{"compound": "4H-SiC", "space_group": "P63mc", "system": "Mg on Si's site next to Sc on Si's site, 4H polytype, charge 0, spin 3/2, on the hexagonal site of Si and the quasi-cubic site of Si, about Cs symmetry, nucleus: Sc with 4 C at 2.10 to 2.15 Å, part of the defect, 2.1 Å from the atom with the most spin", "method": "DD-PBE0 on HSE06 geometries", "remark": "the ground state is unsure", "net spin on the atom (in its Voronoi cell) [electrons]": 0.070}